DFT results

Formula; Case; Functional; Remark; Result
amorphous In-Ga mixed oxide with a molar In-to-Ga ratio of 1:2; "Ga atom (bonded to 4 O; 3.52 Å from the defect) at an O vacancy (charge 0; the missing O was bonded to 2 In and 1 Ga; nearest metals In at 1.6 Å, Ga at 1.8 Å, In at 2.7 Å, Ga at 3.0 Å and Ga at 3.3 Å)"; LAK on r²SCAN geometries; "such values missed their lab check; a learned potential made the glass"; ⁷¹Ga quadrupole coupling C_Q (eQV_zz/h) 15.6 MHz
amorphous oxide with a metal composition of In:Ga:Zn = 2:3:1; "Ga atom (bonded to 5 O; 2.82 Å from the defect) at an O vacancy with one H 2.9 Å away (charge -1; as H on metal; the missing O was bonded to 1 In and 2 Ga; the metals nearest to the vacant site are Ga at 1.4 Å, Ga at 1.6 Å, In at 2.2 Å, Ga at 2.8 Å and Ga at 3.5 Å)"; HSE06 on r²SCAN geometries; "such values missed their lab check; a learned potential made the glass; metals trap two of the electrons, and in HSE06 such forms are almost never as stable as charge +1"; ⁷¹Ga quadrupole coupling C_Q (eQV_zz/h) -16.6 MHz
amorphous Ga-Zn mixed oxide with a molar Ga-to-Zn ratio of 1:1; "Ga atom (bonded to 4 O; 2.99 Å from the defect) at an O vacancy with one H 2.2 Å away (charge -1; as H on metal; the missing O was bonded to 2 Ga and 2 Zn; the metals nearest to the vacant site are Ga at 1.4 Å, Ga at 1.6 Å, Zn at 2.1 Å, Zn at 2.6 Å and Zn at 2.7 Å)"; HSE06 on r²SCAN geometries; "such values missed their lab check; a learned potential made the glass; metals trap two of the electrons"; ⁷¹Ga quadrupole coupling C_Q (eQV_zz/h) -19.0 MHz
Ga2O3 in the amorphous state; "Ga atom (with a share of the trapped electrons; neighbours O at 1.88 and 1.99 Å; H at 1.58 Å; nearest metal Ga at 2.40 Å; 1.0 Å from the defect) at an O vacancy with one H 2.3 Å away (charge -1; as H on metal; the missing O was bonded to 3 Ga; the metals nearest to the vacant site are Ga at 1.0 Å, Ga at 1.7 Å, Ga at 3.0 Å, Ga at 3.5 Å and Ga at 3.6 Å)"; LAK on r²SCAN geometries; "such values missed their lab check; a learned potential made the glass; metals trap two of the electrons; includes a lasting rearrangement of the glass; the sign means little, as η is near 1"; "⁷¹Ga quadrupole coupling C_Q (eQV_zz/h) 27.8 MHz; quadrupolar asymmetry parameter η_Q 0.98"
amorphous In-Ga mixed oxide with a molar In-to-Ga ratio of 1:5; "Ga atom (bonded to 4 O; to 5 O without the defect; 2.79 Å from the defect) at an O vacancy with one H 2.9 Å away (charge -1; as H on metal; the missing O was bonded to 4 Ga; the metals nearest to the vacant site are Ga at 1.4 Å, Ga at 1.5 Å, Ga at 2.4 Å, Ga at 3.5 Å and Ga at 3.8 Å)"; LAK on r²SCAN geometries; "such values missed their lab check; a learned potential made the glass; metals trap two of the electrons, and in HSE06 such forms are almost never as stable as charge +1"; ⁷¹Ga quadrupole coupling C_Q (eQV_zz/h) 15.4 MHz
amorphous Ga-Zn mixed oxide with a molar Ga-to-Zn ratio of 5:1; Ga atom (bonded to 4 O at 1.81 to 1.88 Å) (the 2nd highest in coupling of 4 such), no defects, quench #6; r²SCAN with semicore states; "such values missed their lab check; a learned potential made the glass"; ⁷¹Ga quadrupole coupling C_Q (eQV_zz/h) 15.7 MHz
amorphous Ga-Zn mixed oxide with a molar Ga-to-Zn ratio of 2:1; "Ga atom (bonded to 4 O; 3.66 Å from the defect) at an O vacancy (charge 0; the missing O was bonded to 3 Ga; nearest metals Ga at 1.4 Å, Ga at 2.2 Å, Ga at 2.8 Å, Zn at 3.3 Å and Ga at 3.3 Å)"; HSE06 on r²SCAN geometries; "such values missed their lab check; a learned potential made the glass"; ⁷¹Ga quadrupole coupling C_Q (eQV_zz/h) -10.6 MHz
amorphous oxide with a metal composition of In:Ga:Zn = 1:4:1; Ga atom (bonded to 4 O at 1.83 to 1.86 Å), no defects, quench #4; r²SCAN with semicore states; "such values missed their lab check; a learned potential made the glass"; ⁷¹Ga quadrupole coupling C_Q (eQV_zz/h) -9.3 MHz